Computed values

Task: estimate the MS2 result for Mg2Zn2SSe3 (space group P-42_1m) (remark: doubtful: it includes the strain energy of another functional's geometry).
Answer: energy of formation -1.04 eV/atom